First-principles data

WGe2 (I4/mmm), +2% biaxial strain in the (001) plane by PBEsol => DOS within ~0.2 eV of E_F 0.264 states/eV per atom, mean magnitude of the group velocity on the Fermi surface 4.238 10⁵ m/s, E_strain 15.12 meV atom⁻¹, mean in-plane stress σ_∥ (positive = tensile) 7.872 GPa
OSn2Zr6 (Fm-3m, cubic) by r2SCAN => ρ 7.353 g/cc, average nearest-neighbor distance ⟨d_NN⟩ 2.480 Å, lattice parameter a 8.977 Å, avg. 1NN shell distance (Zr site) 2.282 Å
C2CuNa (P4/mmm, tetragonal), under uniaxial strain of -1% in the [100] direction by rev-vdW-DF2 => V/N 17 Å^3/atom
γ′-Ni3Al (Pm-3m), +0.8% biaxial strain in the (001) plane by r2SCAN+rVV10 => magnetization M 0.2 μB per atom [measured: unstrained Ni3Al (L12, Pm-3m): saturation moment per atom = 0.0575 μB]